We ran PBEsol on YScNb2O8 (P2, No. 3) (+0.75% biaxial strain in the (001) plane) (remark: doubtful) and found that its hole conductivity effective mass (directional harmonic mean) is 3.040 m₀.